Simulation summary

| compound | symmetry | system | functional | remark | result | expt. |
|---|---|---|---|---|---|---|
| ordered AlSe0.5S0.5 | P-6m2 | (0001) in-plane biaxial strain of +1.5% | PBE+D3(BJ) | - | lowest optical phonon at the zone centre (negative if imaginary) 26.51 cm⁻¹; mean electronic relative permittivity 6.321 | - |
| SnTiO4 | Cmmm | - | PBE | - | lowest optical phonon at the zone centre (negative if imaginary) -139.8 cm⁻¹; mean electronic relative permittivity 5.855; long-wavelength refractive index (mean over directions) 2.420 | - |
| Co2PF | R-3m | - | CHGNet 0.3.0 (machine-learned potential) | doubtful: it relaxed to a cell whose proportions differ from the given one's by over 8% | lowest optical phonon at the zone centre (negative if imaginary) -152.6 cm⁻¹ | - |
| GeTiO3 | P4mm | - | PBEsol | - | lowest optical phonon at the zone centre (negative if imaginary) -112.5 cm⁻¹; mean electronic relative permittivity 6.376; long-wavelength refractive index (mean over directions) 2.525; birefringence (extraordinary less ordinary index) -0.028 | - |
| ordered CdSe0.5Te0.5 | P-4m2 | - | PET-OMat-S (machine-learned potential) | - | lowest optical phonon at the zone centre (negative if imaginary) 39.15 cm⁻¹ | - |
| Cr2CuS2Te2 | Cm | - | MACE-MPA-0 (machine-learned potential) | - | lowest optical phonon at the zone centre (negative if imaginary) 66.88 cm⁻¹ | - |
| anatase-type zirconia | I4_1/amd | - | PBE | - | lowest optical phonon at the zone centre (negative if imaginary) 132.8 cm⁻¹; mean electronic relative permittivity 4.437 | ZrO2 (tetragonal, P42/nmc): electronic permittivity 4.9 (average over directions) |
| In2Ag8AuSb | Amm2 | - | MACE-MPA-0 (machine-learned potential) | - | lowest optical phonon at the zone centre (negative if imaginary) 34.85 cm⁻¹ | - |
| CdZn2SeTe2 | Cm | - | PBEsol | - | lowest optical phonon at the zone centre (negative if imaginary) 42.07 cm⁻¹ | - |
| CuAu-ordered In0.5Ga0.5Sb | P-4m2 | (001) in-plane biaxial strain of -2% | PBEsol | - | lowest optical phonon at the zone centre (negative if imaginary) 38.73 cm⁻¹ | - |
| ordered InP0.5As0.5 | P-4m2 | - | PET-OMAD-S (machine-learned potential) | - | lowest optical phonon at the zone centre (negative if imaginary) 46.10 cm⁻¹ | - |
| cubic BaZrO3 | Pm-3m | +2.4% biaxial strain in the (110) plane, other dimensions held | PBE | - | lowest optical phonon at the zone centre (negative if imaginary) 16.29 cm⁻¹; mean electronic relative permittivity 4.887; long-wavelength refractive index (mean over directions) 2.211 | unstrained BaZrO3 (Pm-3m): electronic permittivity 4 |
| 2H graphite (carbon) | - | (0001) in-plane biaxial strain of +1% | r2SCAN+rVV10 | - | lowest optical phonon at the zone centre (negative if imaginary) 46.38 cm⁻¹ | - |
| tantalum phosphide | P-6m2 | cell parameters taken from MoP | PET-MAD-S 1.6 (machine-learned potential) | - | lowest optical phonon at the zone centre (negative if imaginary) 409.6 cm⁻¹ | - |
| Ba2SrSO6 | Fm-3m | - | PBEsol | - | lowest optical phonon at the zone centre (negative if imaginary) 113.6 cm⁻¹; mean electronic relative permittivity 4.194; long-wavelength refractive index (mean over directions) 2.048; birefringence (extraordinary less ordinary index) 0.000 | - |
| BeMn2S2Se | P3m1 | - | MACE-MPA-0 (machine-learned potential) | not the ground state | lowest optical phonon at the zone centre (negative if imaginary) 35.34 cm⁻¹ | - |
| MnSrP2 | P4/nmm | - | PET-OMat-S (machine-learned potential) | not the ground state | lowest optical phonon at the zone centre (negative if imaginary) -366.8 cm⁻¹ | - |
| Mg6SSe4Te | P3m1 | - | PET-OMat-S (machine-learned potential) | - | lowest optical phonon at the zone centre (negative if imaginary) 26.24 cm⁻¹ | - |
| AgCaAs | P6_3/mmc | - | PBEsol | - | lowest optical phonon at the zone centre (negative if imaginary) -45.07 cm⁻¹ | - |
| titanium nitride | P6_3/mmc | - | PET-MAD-S 1.6 (machine-learned potential) | - | lowest optical phonon at the zone centre (negative if imaginary) 239.2 cm⁻¹ | - |
| InZnScO4 | R3m | -2.4% axial strain along [11-20] at fixed cross-section | PBEsol | - | lowest optical phonon at the zone centre (negative if imaginary) 77.56 cm⁻¹ | - |
| copper monotelluride | - | sheet, biaxially strained in plane by +1.5% | PET-OMAD-S (machine-learned potential) | - | lowest optical phonon at the zone centre (negative if imaginary) 64.73 cm⁻¹ | - |
| MoWS4 | P-6m2 | +2% biaxial strain in the (0001) plane | PET-MAD-S 1.6+D3(BJ) (machine-learned potential) | - | lowest optical phonon at the zone centre (negative if imaginary) 31.70 cm⁻¹ | - |
| beta-tin Ge | I41/amd | - | PBEsol | - | lowest optical phonon at the zone centre (negative if imaginary) 72.88 cm⁻¹ | - |
| vanadium carbide | P-6m2 | +2% biaxial (0001) strain at constant perpendicular cell length | WC | - | lowest optical phonon at the zone centre (negative if imaginary) 480.5 cm⁻¹ | - |
| 2H-WSe2 | P63/mmc | +3% uniaxial strain along [11-20] | PBE+D3(BJ) | - | lowest optical phonon at the zone centre (negative if imaginary) 24.55 cm⁻¹ | - |
| Cd2ZnSeTe2 | P3m1 | +0.75% biaxial strain in the (0001) plane | PET-OMAD-S (machine-learned potential) | - | lowest optical phonon at the zone centre (negative if imaginary) 29.81 cm⁻¹ | - |
| NbBi | I41md | -0.8% biaxial strain in the (001) plane | PET-MAD-S 1.6 (machine-learned potential) | - | lowest optical phonon at the zone centre (negative if imaginary) 94.03 cm⁻¹ | - |
| cadmium gallium selenide | I-4 | cell parameters taken from CdGa2S4 | PBEsol | - | lowest optical phonon at the zone centre (negative if imaginary) 62.98 cm⁻¹; mean electronic relative permittivity 8.636; long-wavelength refractive index (mean over directions) 2.939 | unstrained CdGa2Se4 (I-4): electronic permittivity 6.7 (in the basal plane) |
| MoWTaS6 | - | sheet, biaxially strained in plane by +2.4% | r²SCAN | - | lowest optical phonon at the zone centre (negative if imaginary) 91.05 cm⁻¹ | - |
| VTa5C6 | C2/m | - | PET-OMat-S (machine-learned potential) | - | lowest optical phonon at the zone centre (negative if imaginary) -67.99 cm⁻¹ | - |
| SiO2 | Imma | +0.8% biaxial strain in the (100) plane | non-SCC DFTB (tight binding) | - | lowest optical phonon at the zone centre (negative if imaginary) -65.82 cm⁻¹ | - |